near-interface N_O in an a-Al2O3/a-InGa3Zn2O8 stack, 2.5 Å into the amorphous InGa3Zn2O8 from interface 1, at a site bonded to 2 Ga + 2 Zn | HSE06 (remark: one site in one model; a metastable level; the glass itself may hold the carrier; includes a wider rearrangement of the stack; not converged with the cell's size; an unsure charge correction; this method missed its lab check; includes rebonding) | vertical level above valence band of amorphous InGa3Zn2O8 (charge +3 to +4): 0.27 eV | relaxation energy after the vertical transition (charge +3 to +4): 2.12 eV | mass-weighted displacement ΔQ between the charge states (+4/+3): 28.3 amu^½ Å